{"compound": "NiPtSc₂Se₇", "space_group": "Imma, #74", "method": "LDA", "remark": "doubtful: it includes the strain energy of another functional's geometry", "ΔEf [eV atom⁻¹]": -0.85}
{"compound": "Au₄Ga₃InSr₂", "space_group": "P-4m2, #115", "system": "neutral native Au interstitial (Auᵢ), 30-atom cell, from the pure elements", "method": "WC", "remark": "doubtful: it includes the strain energy of another functional's geometry", "energy of formation [eV]": 0.84}
{"compound": "Fe₂Si₂U", "space_group": "I4/mmm, #139", "method": "r2SCAN", "remark": "doubtful", "mean atomic volume [Å^3/atom]": 14.5}
{"compound": "PbFe2HfO6", "space_group": "Amm2", "system": "H substituting for O (next to 1 Fe and 1 Hf), 16.7% H", "method": "vdW-DF-cx", "remark": "not the ground state", "M_tot per cell [μ_B]": 9, "highest spin moment of any atom [μ_B]": 3.880}
{"compound": "CGe₃Si₄", "space_group": "Pmm2, #25", "system": "neutral antisite Si on the Ge sublattice (SiGe) (site 2 of 2), 32-atom cell, from the pure elements", "method": "LDA", "remark": "doubtful: it includes the strain energy of another functional's geometry", "energy of formation [eV]": -0.01}
{"compound": "MnSn₄", "space_group": "Fmmm, #69", "method": "PBEsol", "a-axis length [Å]": 6.218, "b-axis length [Å]": 6.275, "lattice constant c [Å]": 12.19}
{"compound": "InO₄W", "space_group": "C2/m, #12", "method": "PBEsol", "mean atomic volume [Å^3/atom]": 11.9}
{"compound": "Cr2Mn", "space_group": "P-3m1", "system": "(11-20) surface, 9.8 Å film", "method": "MACE-MPA-0 (machine-learned potential)", "surface energy [J/m^2]": 2.74}